First-principles data

With rev-vdW-DF2, we obtain for CH$_{3}$C(CH)C(CH$_{2}$)CH$_{2}$* + O* -> CH$_{3}$C(C)C(CH$_{2}$)CH$_{2}$* + OH* on Ru (10$\bar{1}$5) a length of the breaking C-H bond in the transition state of 1.37 Å, a hydrogen-oxygen distance in the activated complex (bond being formed) of 1.32 Å, an imaginary frequency of the transition state (magnitude, rigid slab) of 1504 1/cm, a q$_{Bader}$(ads) at the TS of -1.40 e and a zero-point vibrational energy correction to the forward reaction barrier of -0.16 eV.